First-principles data

Zn5CdSTe2Se3 (Cm, No. 8) | rev-vdW-DF2 | energy of mixing from CdZn5SSe5 and CdZn5STe5 in the Cm structure 10.21 meV/atom